First-principles data

tetragonal Fe1 Mo1 Ta4 (P4/mmm) was studied in r²SCAN, where its formation energy equals -0.1 eV/atom. Within r²SCAN, inverse perovskite Ti$_3$InN is found to have a formation energy of -1.0 eV/atom. Within r2SCAN+U, trigonal Bi1 Co2 O6 (P$\bar{3}$1m) is found to have a formation energy of -1.0 eV/atom. Within r²SCAN, monoclinic Ba3 Li1 N1 (C2/m) (NSP calculation) is found to have a formation energy of -0.4 eV/atom.